DFT results

r2SCAN run on PtAl2 (platinum dialuminide) (Fm-3m), B bound to the Pt vacancy, B next to 8 Al (remark: not checked against measurements; the lowest interstitial has a host atom off its site, which may take a high barrier to reach; in the undisturbed crystal it would dissolve less, bind to vacancies much more strongly and perhaps move faster) finished: interstitial B–vacancy binding energy without zero-point correction (positive = attractive) = 2.61 eV, ZPE-corrected binding energy of interstitial boron to the vacancy (positive for attraction) = 2.61 eV